crystal & system & theory & remark & result \\
\hline
solid Ti(C5H5)2Cl2 & molecular crystal, space group P-1, 4 formula units per primitive cell, hypothetical packing copied from the Zr analogue & PBE0-D4//rev-vdW-DF2 & the same calculation in rev-vdW-DF2 missed its lab check on differences between like compounds & static sublimation energy without vibrational contributions 106.7 kJ mol⁻¹; molar enthalpy of sublimation at T = 298 K 101.6 kJ mol⁻¹; change in D4 dispersion energy on sublimation (static, gas minus crystal) 88.6 kJ mol⁻¹ \\
amorphous Si3N4 surface with 4.3 NH2 nm⁻² and 4.3 NH nm⁻² & reaction N-H* + Ru(tmm)(CO)3 → N-Ru(CO)3(tmm·H)* (Ru(tmm)(CO)3 = tricarbonyl(trimethylenemethane)ruthenium) at a full inhibitor layer of trichloro(propyl)silane (bound by Si(nPr)Cl3 + H* → SiC3H7Cl2* + HCl; 2.6 per nm²), in-plane cell area 1.16 nm², pressure of the gas 10 Pa & transition-state theory on optB88-vdW//r2SCAN+rVV10 & not checked against measurements; a higher saddle may lie on the way; from a constrained structure, not a true saddle; its edge-sharing tetrahedra may be unusually reactive; one patch of a glass that a learned potential made; the product can fall back, so it assumes a further step that takes 1 s; the slab has a lower form; with estimated vibrations & lg(r_net / s⁻¹) per site, competing pathways excluded, T = 150 °C -36.7; lg(r_net / s⁻¹) per site, competing pathways excluded, T = 250 °C -32.3; lg(r_net / s⁻¹) per site, competing pathways excluded, T = 350 °C -29.2 \\
reaction AlH2(Cp)* → AlH(Cp)* + H* on Al/Ir-terminated IrAl(110) & - & optB88-vdW//rev-vdW-DF2 & the same calculation in rev-vdW-DF2 missed its lab check; the saddle has no imaginary mode on a rigid slab & apparent activation energy relative to the gas-phase reactant -3.43 eV \\
amorphous InGaZnO4 & O atom (bonded to 1 In, 1 Ga and 2 Zn; to 1 In, 2 Ga and 1 Zn without the defect; 3.52 Å from the defect) at an O vacancy holding two H (charge +2; as one H on metal and a hydroxyl; the missing O was bonded to 2 In and 1 Zn; nearest metals In at 2.0 Å, In at 2.3 Å, Zn at 2.7 Å, Ga at 3.4 Å and Ga at 3.6 Å) & DFT-r2SCAN & such values missed their lab check; a learned potential made the glass; the structure isn't a minimum in HSE06 & electric quadrupole coupling constant C_Q of the O-17 nucleus -2.68 MHz; electric-field-gradient (EFG) asymmetry η 0.79 \\
face-centered cubic silver & boron interstitial migration, path: the lowest for long-range travel & RPBE & a doubtful electronic state; the same calculation in PBEsol missed its lab check & volume of migration, defined as +∂E_m/∂p 4.3 Å^3; biaxial strain sensitivity of the activation energy for migration, (111) plane, tension positive, signed minimum over orientations -99 meV/%; rate of change of the diffusion barrier with equibiaxial tensile strain in the (111) plane, highest value over orientations 52 meV/%; min. dE_m/dε over orientations (uniaxial stress ∥ [100], tensile ε > 0) -27 meV/%; max. dE_m/dε over orientations (uniaxial stress ∥ [100], tensile ε > 0) 45 meV/% \\
Al2O3 (amorphous) contacted on both sides by TiN(001) & mean line of the regular O atoms 3 to 5.5 Å from the metal in the amorphous Al2O3 in a stack & LAK ΔSCF on r2SCAN geometries & one small model of the interface; the stack has a lower, rebuilt form; the oxide's binding energies are probably too high & O 1s CEBE (zero at E_F, scale calibrated to one measured line) 532.85 eV \\
hydroxylated α-quartz SiO2(0001) (9.7 geminal silanols/nm²) & etch step (*O)2SiF2 + H2O(g) + H2O(g) → (*O)SiF2(OH) + *OH + H2O(g) (H2O breaking the Si-O back bond, with a second H2O as the proton's relay), A_cell = 1.44 nm² & HSE06-D3(BJ)//r2SCAN+rVV10 with a ωB97M-V cluster correction & r2SCAN+rVV10 missed its lab check on barriers & energy barrier from the adsorbed reactants to the transition state 1.54 eV; E(TS) − E(separated reactants) 0.38 eV; ΔE‡_rev (adsorbed products → TS) 0.90 eV \\
gaseous Zr(SH) & name: (sulfanyl)zirconium & ωB97M-V//ωB97X-D3(BJ) & the doublet is spin-contaminated, so the true gap may differ much; a ground state's spin is unsure; the neutral has a lower form & doublet–quartet electronic energy gap (E_D − E_Q) 0.00 eV \\